wurtzite beryllium monoxide in P6_3mc, No. 186 was studied in GGA-PBEsol, where its B0 equals 218 GPa. In experiments on it, the bulk modulus is 220.1 GPa (adiabatic).
TiIr3 in I4/mmm was studied in r²SCAN, where its B0 equals 314 GPa.
Within GGA-PBE, Sn4Ni4Ti3Zr in P-43m, No. 215 is found to have a B0 of 125 GPa.
Ca2AsCl in R-3m, No. 166 was studied in GGA-PBEsol, where its B0 equals 36 GPa.
Within PET-OMAD-S (machine-learned potential), FeSi-type RuSi in P213 is found to have a B0 of 202 GPa.
RhIr3 in Pm-3m, No. 221 was studied in GGA-PBEsol, where its B0 equals 369 GPa.
Within GGA-PBEsol, ordered GaP0.25As0.75 in P-43m, No. 215 is found to have a B0 of 73 GPa.
Within GGA-PBEsol, TiAgRhRu in F-43m, No. 216 is found to have a B0 of 211 GPa.